Computed values

Calculations on V impurity in cubic TiC (Fm-3m) (rich limits from the elemental reference phases or the onset of spontaneous vacancy formation, neglecting secondary compound phases) with RPBE on r2SCAN geometries (remark: not checked against measurements) yield an equilibrium activation energy of diffusion as an interstitial, from its most stable site (Ti-rich) of 7.96 eV and an equilibrium activation energy of diffusion as an interstitial, from its most stable site (C-rich) of 8.46 eV. With r²SCAN, we obtain for Mn impurity in orthorhombic ZrSi2 (Cmcm) (rich limits from the elemental reference phases or the onset of spontaneous vacancy formation, neglecting secondary compound phases) (remark: not checked against measurements) an equilibrium activation energy of diffusion as an interstitial, from its most stable site (Zr-rich) of 3.46 eV and an equilibrium activation energy of diffusion as an interstitial, from its most stable site (Si-rich) of 3.46 eV.